Ba₄AlSi₃ in Cm by r2SCAN meta-GGA => total magnetic moment per atom 0.04 μB per atom
Ca₂CuPI₂ in P6₃/mmc by r2SCAN+rVV10 => calculated density 4.30 g/cm3, atomisation energy per atom 3.88 eV/atom
Bi₂(OH)₃F₃ in P6̄ by r2SCAN meta-GGA => V/N 11.6 Å^3/atom
Li₂MgBi in F4̄3m by r2SCAN meta-GGA => calculated energy band gap 0.00 eV
(H₃O)LiSeO₄ in P1 by r2SCAN meta-GGA => total magnetic moment per atom 0.00 μB per atom
cadmium germanium nitride (CdGeN₂) in I4̄2d by r2SCAN meta-GGA => V/N 13.1 Å^3/atom
Li2MnP2 in I-42d by r2SCAN meta-GGA => current spin polarization 100 %, minimum directional plasma frequency 1.42 eV, maximum plasma frequency over all directions 2.35 eV, resistivity–mean free path product 43.9 10⁻¹⁶ Ω m², ρ0λ along the optimal transport axis 33.6 10⁻¹⁶ Ω m², resistivity–mean free path product along the least favorable axis 113.2 10⁻¹⁶ Ω m²
NbTc in P4/nmm by r2SCAN meta-GGA => V/N 16.1 Å^3/atom